First-principles data

binary-encounter-Bethe (BEB) theory on Hartree-Fock orbitals with an ωB97M-V threshold run on gaseous Ta(NEt2)3, name: tris(diethylamido)tantalum (remark: not checked against measurements; Hartree-Fock's electronic state may differ from DFT's) finished: electron collisional ionisation rate coefficient in a Maxwellian plasma with kT_e = 2 eV = 5.6e-15 m³/s, electron collisional ionisation rate coefficient in a Maxwellian plasma with kT_e = 3 eV = 2.1e-14 m³/s, electron collisional ionisation rate coefficient in a Maxwellian plasma with kT_e = 5 eV = 8.3e-14 m³/s, electron collisional ionisation rate coefficient in a Maxwellian plasma with kT_e = 10 eV = 3.4e-13 m³/s
HISS run on monoclinic HfO2, Pb_Hf, net spin 1 μB at charge -1 and 0 μB at charge -2 (remark: one charge is never the lowest (negative U); the host also self-traps holes; such barriers missed their lab check, and real ones can be far lower) finished: classical hole-capture energy barrier from the crossing of the configuration-coordinate curves, initial charge -2 = 1.82 eV, Marcus hole-capture barrier, q = -2 = 1.37 eV
a mean-field microkinetic model on RPBE//rev-vdW-DF2 (worse than guessing on published processes) run on thermal ALD sequence Ru(C6H6)(tmm)–purge–(CH3)3CNH2–purge for Ru growth on Ru(0001), doses: 10 Pa for 2 s then 100 Pa for 10 s, with 5 s purges, tmm: trimethylenemethane (remark: this model missed its lab check; the model has no sink for the precursor's carbon, so any that stays limits growth; no growth of Ru; that may be false, as this functional puts deposition too far uphill) finished: net per-cycle Ru growth at 100 °C = 0.00 atoms/nm², net per-cycle Ru growth at 200 °C = 0.00 atoms/nm²
r2SCAN meta-GGA run on As substituting for Si at the coincidence interface of C54 TiSi2(001) with Si-terminated 3C-SiC(111), one solute atom per 0.59 nm², matched at 3:7 surface cells, rotated by 10.7°, SiC strained by 1.6% and 1%, with a the shortest axis and c the longest (remark: not checked against measurements; an idealized interface, with no sites tried inside the SiC) finished: segregation energy at the most stable site, relative to a substitutional site in bulk TiSi2 (negative = favorable segregation) = -0.10 eV
ωB97M-V//ωB97X-D3(BJ) run on the gas-phase dissociative electron attachment e⁻ + SiMe3(NEt2) → SiMe2(NEt2)⁻ + CH3 (remark: not checked against measurements) finished: thermochemical onset at 0 K = 3.01 eV
transition-state theory on rev-vdW-DF2//r2SCAN+rVV10 run on bare (0001) face of cobalt, reaction C4H9S* → C4H9* + S* at a full inhibitor layer of butanethiol (bound by BuSH → C4H9S* + ½ H2; 6.1 per nm²), 1.47 nm² cell (remark: r2SCAN+rVV10 missed its lab check on layers' densities and losses; other bonds change too; the product can fall back, so it assumes a further step that takes 1 s; the products may lie far above their lowest places) finished: log₁₀ of the net reaction rate per surface site (s⁻¹) at 150 °C, side reactions ignored = -10.4, log₁₀ of the net reaction rate per surface site (s⁻¹) at 250 °C, side reactions ignored = -8.4, log₁₀ of the net reaction rate per surface site (s⁻¹) at 350 °C, side reactions ignored = -7.1, log₁₀ of the net reaction rate per surface site (s⁻¹) at 450 °C, side reactions ignored = -6.1
transition-state theory on optB88-vdW//r2SCAN+rVV10 run on 4H-SiC(0001), with one OH on each top Si atom, MoF6 adsorbed, 0.98 nm² cell, gas at 10 Pa (remark: not checked against measurements; an electron probably moves on adsorption; on the hexagonally stacked one of this polytype's two terraces) finished: log₁₀ of the equilibrium fractional surface coverage of the undissociated molecule at 250 °C, reactions excluded = -7.8
HISS run on an O vacancy holding one H in amorphous In-Ga-Zn oxide (In:Ga:Zn = 2:1:2) (remark: a learned potential made the glass; not checked against measurements) finished: standard deviation over sites of the lowest single-hop migration barrier for H moving between metal atoms, charge state +1 = 0.95 eV
rev-vdW-DF2 with HSE06 band edges run on rhombohedral ZnInGaO4 in R3m, #160, P_In, with the pure elements as reservoirs (remark: not checked against measurements) finished: E_form (EF at midgap) = -0.89 eV, lowest-formation-energy charge state at midgap = 2 e
r2SCAN meta-GGA run on In-Ga-Zn oxide (amorphous, 3:2:1 metal atomic ratio), In atom (bonded to 6 O and 1 H; to 6 O without the defect; 2.00 Å from the defect) at interstitial H (charge -1; as H on metal; nearest metals In at 1.7 Å, In at 2.0 Å, Ga at 2.6 Å, Ga at 2.7 Å and Ga at 3.5 Å) (remark: not checked against measurements; a learned potential made the glass; usually not the lowest form at this charge; without the cell's charged background, about 0.2 eV higher per unit of positive charge; with the core hole its sign may differ) finished: ΔEB(In 1s, initial state) with respect to the pristine-film In average = 0.44 eV, In 1s binding energy shift in the initial-state approximation, relative to the same atom without the defect = 0.19 eV
r2SCAN + Landauer transport run on bcc Mo(110) / Lu-terminated CrB-type LuSi(010) junction, listed from the bottom up, matched at 9:4 surface cells, strained by up to 1.5%, each crystal's close-packed rows turned from the last one's by 19° (remark: this method missed its lab check on sharp joins of pure metals; an idealized interface) finished: specific resistance = 4.34 fΩ m², average probability that an electron coming from the lower Mo is reflected = 86.5 %, mean interface reflection probability for electrons from the upper LuSi = 49.4 %, Landauer conductance divided by cross-sectional area = 0.1568 ×10¹⁵ S/m²
r2SCAN meta-GGA run on interstitial O in amorphous In-Ga oxide (In:Ga = 1:5), charge 0, as a peroxide ion, with O bonded to Ga at 1.94 Å, Ga at 1.95 Å, and O bonded to Ga at 1.94 Å (remark: a learned potential made the glass) finished: length of the O-O bond = 1.510 Å, highest harmonic wavenumber of the defect with the host atoms frozen = 839 cm-1, average partial charge of that oxygen from Bader analysis = -0.72 e